compound; system; theory; remark; result
slab model of the monoclinic Hf0.5Zr0.5O2 (-111) surface (P21/c, free-standing, 6 cation layers); Hf and Zr in alternate planes, bare, doped with 1 La for Hf and 1 F for O per 44 Å² cell, dopants in the second cation layer; r2SCAN+rVV10; not checked against measurements; "average change in bond vectors upon doping, cation layer 1 counted from the surface near the dopants 0.16 Å; average change in bond vectors upon doping, cation layer 2 counted from the surface near the dopants 0.25 Å; average change in bond vectors upon doping, cation layer 3 counted from the surface near the dopants 0.10 Å; average change in bond vectors upon doping, cation layer 4 counted from the surface near the dopants 0.03 Å; average change in bond vectors upon doping, cation layer 5 counted from the surface near the dopants 0.01 Å; average change in bond vectors upon doping, cation layer 6 counted from the surface near the dopants 0.00 Å"
substrate-free ZrO2 film 6 cation layers thick, cut parallel to the (101) plane of the tetragonal P42/nmc crystal; indexed on a 3.6 × 3.6 × 5.2 Å cell, with 2 H2O taken up on each face, doped with 1 Si for Zr per 45 Å² cell, dopants in the second cation layer; r2SCAN+rVV10; not checked against measurements; "average change in bond vectors upon doping, cation layer 1 counted from the surface near the dopants 0.54 Å; average change in bond vectors upon doping, cation layer 2 counted from the surface near the dopants 0.34 Å; average change in bond vectors upon doping, cation layer 3 counted from the surface near the dopants 0.18 Å; average change in bond vectors upon doping, cation layer 4 counted from the surface near the dopants 0.06 Å; average change in bond vectors upon doping, cation layer 5 counted from the surface near the dopants 0.02 Å; average change in bond vectors upon doping, cation layer 6 counted from the surface near the dopants 0.02 Å"
a free-standing (111) film of 6 cation layers cut from polar orthorhombic (Pca21) Hf0.5Zr0.5O2; polar axis c, Hf and Zr in alternate planes, with 1 × (OH⁻ added on the positive face and H⁺ added on the negative face), doped with 2 Y for Hf and 1 O vacancy per 45 Å² cell, dopants in the outermost cation layer at the polarization's positive face; r2SCAN+rVV10; "not checked against measurements; includes a lasting rearrangement of the host"; "mean Δ bond vector, doped vs undoped, cation layer 1 from the positive end of the polarization 0.51 Å; mean Δ bond vector, doped vs undoped, cation layer 2 from the positive end of the polarization 0.10 Å; mean Δ bond vector, doped vs undoped, cation layer 3 from the positive end of the polarization 0.03 Å; mean Δ bond vector, doped vs undoped, cation layer 4 from the positive end of the polarization 0.01 Å; mean Δ bond vector, doped vs undoped, cation layer 5 from the positive end of the polarization 0.00 Å; mean Δ bond vector, doped vs undoped, cation layer 6 from the positive end of the polarization 0.00 Å"
free-standing (101)-oriented anatase TiO2 film (I41/amd, 6 cation layers thick); Be-doped on Ti sites in a 2×1 cell, 1 Be and 1 O vacancy per 39 Å² cell, bare, dopants in the middle layers; r2SCAN+rVV10; not checked against measurements; "mean change on doping in the bond vectors of cation layer 1, counted from the surface, mean of both faces 0.03 Å; mean change on doping in the bond vectors of cation layer 2, counted from the surface, mean of both faces 0.08 Å; mean change on doping in the bond vectors of cation layer 3, counted from the surface, mean of both faces 0.36 Å"